First-principles data

Crystal	Space group	Case	Theory	Result
Al$_{5}$BN$_{6}$	#146	neutral vacant Al site ($\mathrm{Va_{Al}}$) (site 2 of 3), 48-atom host supercell	r2SCAN meta-GGA	net spin magnetic moment per cell 3 μB; largest single-site spin moment (m$_{max}$) 0.502 μB
AgCuI$_{2}$	#11	two-dimensional crystal, 2-layer	PBE+D3	valence band maximum below the vacuum level 4.95 eV